DFT results

Within r²SCAN on r²SCAN+rVV10 geometries, a Si atom (bonded to 4 I, and to Si of the surface) of intact adsorbed SiI4 on clean NiSi(010) (Pnma setting, b the shortest axis) (coverage 0.89 per nm²) (remark: the thin slab distorts; the surface is metastable, as it has a lower form; partly dissociated, with a bond stretched by over 18%; at best metastable, as a reacted form is lower) is found to have a Q_Bader of Si (ground state) of 0.82 e, a QTAIM charge of Si in the presence of the core hole, including the hole's charge of 0.02 e and a ΔN_Bader of the adsorbate (core-hole state minus ground state, overestimates charge transfer) of 1.16.
A complex of a P substitutional on C and a Cl substitutional on C in 4H-SiC (4H polytype, charge 0, on the C site with 4 Si at 1.88 to 1.90 Å and the C site with 4 Si at 1.89 Å) was studied in r2SCAN, where its Si Bader charge (one atom, 1.8 Å from the defect center) equals 1.83 e, its partial charge q from Bader analysis of one Si atom 2.6 Å away from the defect center, the lower in signed value of 2 types there equals 1.92 e, its 2-atom average QTAIM charge for the higher-valued of 2 kinds of Si site 2.6 Å from the defect centre equals 2.69 e, its mean Bader charge on 2 Si atoms at 3.3 Å from the defect centre equals 2.73 e, its mean Bader charge on 2 C atoms at 3.5 Å from the defect centre equals -2.74 e and its Si Bader charge (one atom, 3.5 Å from the defect center) equals 2.66 e.
A surface Si atom (bonded to Cl and 2 Ge, and to O of the adsorbate; 1.7 Å below the adsorbate-free surface's top heavy atom) beside adsorbed atomic O on Cl-terminated Si0.5Ge0.5(100)-(2×1) (one Cl per dimer atom) (coverage 0.82 per nm²) was studied in r²SCAN on r²SCAN+rVV10 geometries (remark: one random arrangement of the alloy; a bond of the surface opens), where its Q_Bader of Si (ground state) equals 1.81 e and its QTAIM charge of Si in the presence of the core hole, including the hole's charge equals 1.20 e.
A Si atom (in a molecule with no bond to the surface; bonded to H and 3 N) of intact adsorbed SiH(NMe2)3 on hydroxylated α-Al2O3(0001), with 15.3 bridging OH per nm² (coverage 0.73 per nm²) was studied in r²SCAN on r²SCAN+rVV10 geometries, where its Q_Bader of Si (ground state) equals 2.97 e, its QTAIM charge of Si in the presence of the core hole, including the hole's charge equals 2.71 e and its ΔN_Bader of the adsorbate (core-hole state minus ground state, overestimates charge transfer) equals 0.07.
Within r²SCAN on r²SCAN+rVV10 geometries, a surface Si atom (bonded to O and 2 C; 1.4 Å below the adsorbate-free surface's top heavy atom) beside reacted atomic H (turned into CH4 (with CH3 from the slab, with no bond to the surface)) on α-cristobalite SiO2(101) with 2.4 OSiMe3 and 2.4 OH per nm² (coverage 0.61 per nm²) (remark: one of several forms of this termination; other products may be lower) is found to have a Q_Bader of Si (ground state) of 2.19 e, a QTAIM charge of Si in the presence of the core hole, including the hole's charge of 1.79 e, a ground-state spin moment on the silicon atom of 0.29 μ_B and an on-site spin magnetic moment μs of Si (XPS final state, with core hole) of 0.37 μ_B.
A surface Si atom (bonded to 4 N; 0.6 Å below the adsorbate-free surface's top heavy atom) beside intact adsorbed aniline on clean (10-10) surface of β-Si3N4 (coverage 0.76 per nm²) was studied in r²SCAN on r²SCAN+rVV10 geometries (remark: at best metastable, as a reacted form is lower; a bond of the surface opens), where its Q_Bader of Si (ground state) equals 2.99 e and its QTAIM charge of Si in the presence of the core hole, including the hole's charge equals 2.77 e.
Within r2SCAN, a complex of Si on the Hf site and Si on the Hf site in HfSiO4 in I41/amd (charge -2, atom: Si with 3 O at 1.70 to 1.77 Å and 1 Si at 2.36 Å, part of the defect) is found to have a QTAIM atomic charge of Si in the ground state of 1.83 e and a shift in the QTAIM atomic charge of Si from its value in the defect-free crystal of -1.36 e.
Within r²SCAN on r²SCAN+rVV10 geometries, a Si atom (in CH3Cl2Si; bonded to C and 2 Cl, and to Si of the surface) of reacted SiMeCl3 (split into CH3Cl2Si (on Si and Ti) and Cl (on Ti)) on clean C54 TiSi2(001) surface (coverage 0.64 per nm²) (remark: the thin slab distorts; the surface is metastable, as it has a lower form; other products may be lower) is found to have a Q_Bader of Si (ground state) of 1.58 e, a QTAIM charge of Si in the presence of the core hole, including the hole's charge of 0.92 e and a ΔN_Bader of the adsorbate (core-hole state minus ground state, overestimates charge transfer) of 0.85.
A surface Si atom (bonded to H and 2 Si, and to O of the adsorbate; 1.4 Å above the adsorbate-free surface's top heavy atom) beside reacted RuO4 (split into HO3Ru (with H from the slab, on Si) and O (on Si)) on Si(110), with one H on each top Si atom (coverage 0.80 per nm²) was studied in r²SCAN on r²SCAN+rVV10 geometries (remark: other products may be lower), where its Q_Bader of Si (ground state) equals 1.89 e and its QTAIM charge of Si in the presence of the core hole, including the hole's charge equals 0.62 e.